Calculated properties

r²SCAN+rVV10 predicts that one N2 molecule in a-C:H with a hydrogen content of 36 at.% (simulation cell C96H54) (guest in the most stable position of one cell, its centre 2.15 Å from the nearest atom of the empty glass, nearest guest–host pair N–H at 2.16 Å) (remark: not checked against measurements; the glass is a bond-switching model; for the intact gas, which may also react with the glass) has a gas insertion energy E_ins (w.r.t. the free gas, negative for binding) of 0.23 eV and a zero-point correction to the dissolution energy of 0.05 eV.
PBE0-D3(BJ) on r²SCAN+rVV10 geometries gives one Ar atom in amorphous Al2SiO5 (at one cell's lowest site, centred 2.48 Å from the nearest atom of the undisturbed glass, closest contact Ar to O 2.80 Å) (remark: not checked against measurements; a learned potential made the glass; bonds of the glass change; counted from a lower form of the glass) a gas insertion energy E_ins (w.r.t. the free gas, negative for binding) of 0.68 eV.
r2SCAN meta-GGA gives one C atom captured by the Au monovacancy in cubic Al2Au (space group Fm-3m) (C coordinated by 6 Al, vacancy formation energy included, C from CH4 releasing H2, removed Au referenced to elemental Au) (remark: not checked against measurements) a heat of solution without zero-point correction of 4.93 eV and an E_sol (with ZPE) of 4.31 eV.
r²SCAN+rVV10 on r²SCAN geometries predicts that a-SiO2 (low density) containing one interstitial Al atom (net charge 0, mean of per-cell minimum-energy sites) (remark: not checked against measurements; the glass is a bond-switching model) has an insertion energy relative to bulk Al of 1.82 eV and a solution energy relative to a free Al atom of -1.92 eV.